Simulation summary

Q: What does PBEsol ΔSCF on r²SCAN+rVV10 geometries give for a surface Zr atom (bonded to 5 O, and to 2 F of the adsorbate; 0.7 Å below the adsorbate-free surface's top heavy atom; one of 2 alike) beside reacted F2 (split into 2 × F (on Zr)) on bare monoclinic ZrO2(-111) (coverage 0.75 per nm²) (remark: its lab check passed, but had no case like this; its calibration, in a metal, may not carry over; other products may be lower; less sure for a transition metal in a compound)?
A: The binding energy E_b of the zirconium 3d5/2 level with respect to the vacuum level of the surface without adsorbates (calibrated to one measured line) is 186.95 eV.